{"compound": "tetragonal CaIrZn3", "space_group": "#129", "method": "r²SCAN", "ratio of absorption cross-section to particle volume for a small sphere suspended in water at wavelengths of 400 to 700 nm [μm²/μm³]": 19, "ratio of absorption cross-section to particle volume for a small sphere suspended in water at wavelengths of 700 to 1350 nm [μm²/μm³]": 4.2}
{"compound": "TiCr3Ga2C2", "space_group": "P3m1", "method": "r²SCAN", "Ti 3d projected DOS at the Fermi level (states/eV per Ti atom)": 0.55, "Cr 3d projected DOS at the Fermi level (states/eV per Cr atom)": 0.50, "Ga 4s projected DOS at the Fermi level (states/eV per Ga atom)": 0.020, "Ga 4p projected DOS at the Fermi level (states/eV per Ga atom)": 0.16, "C 2p projected DOS at the Fermi level (states/eV per C atom)": 0.059}
{"compound": "tetragonal ScCrRu2C", "space_group": "#123", "method": "r²SCAN", "Sc 3d projected DOS at the Fermi level (states/eV per Sc atom)": 0.12, "Cr 3d projected DOS at the Fermi level (states/eV per Cr atom)": 0.18, "Ru 4d projected DOS at the Fermi level (states/eV per Ru atom)": 0.19, "C 2p projected DOS at the Fermi level (states/eV per C atom)": 0.025}
{"compound": "orthorhombic Rb2PdIBr3", "space_group": "#38", "method": "r2SCAN+rVV10", "electron m* (∥ c) [mₑ]": 0.48, "electron effective mass along b [mₑ]": 0.61, "me*[100] [mₑ]": 7.3}